Simulation summary

formula	space group	case	theory	remark	computed bandgap energy [eV]
Hf3B2	P4/mbm	-	HISS	-	0.00
Pd3C	P6322	-	TM	-	0.00
Nb5Sn(100)	Cmmm	film 6.9 angstroms in thickness	HSE06	-	0.00
TiSiNbGe3	C2	-	HSE06	-	0.00
Mg4VO5(001)	I4/m	film 4.2 angstroms in thickness	HSE06	not the ground state	1.46
Sr4CaO5(001)	I4/m	film 5.1 angstroms in thickness	HSE06	-	3.32
MnFe2Ni2(110)	P4/mmm	film 3.5 angstroms in thickness	PBEsol	-	0.00
Pd2Au(001)	C2/c	film 4.6 angstroms in thickness	OFR2	-	0.00
BaVNiP2	I-4m2	(100) surface, 5.8 Å film	PBEsol+DMFT	-	0.00
In4Se3S	Pm	sheet, 1 layer	HSE06+D3	-	2.42
Sc2HfB6(10-10)	P6/mmm	film 9.4 angstroms in thickness	r2SCAN	-	0.00
Au5Ag2	C2/c	-	HSE06	-	0.00